PBEsol on HSE06 geometries predicts that Hg replacing Zr in monoclinic ZrO2 (charge -1, spin 1/2, about C1 symmetry, nucleus: O with 3 Zr at 2.15 to 2.25 Å and 1 Hg at 2.22 Å, 4.37 Å from the atom with the most spin) (remark: this charge is never the stable one) has a ¹⁷O hyperfine coupling (A_xx + A_yy + A_zz)/3 of -22.9 MHz, a ¹⁷O anisotropic hfi parameter (A∥ − a)/2 of -17.1 MHz, a ¹⁷O quadrupole coupling constant of -3.70 MHz and a Voronoi atomic spin population ρ of 0.108 electrons. DFT-r2SCAN predicts that Cr replacing Sn in rutile SnO2 in P4_2/mnm, tetragonal (total magnetic moment 1 μB for q = +1 and 2 μB for q = 0) (remark: the spin is unsure; such energies were too low in their lab check) has an E_em^vert (e⁻ capture, initial q = +1) of 0.91 eV and a vertical optical ionization energy, hole to the valence band, initial charge state +1 of 0.87 eV.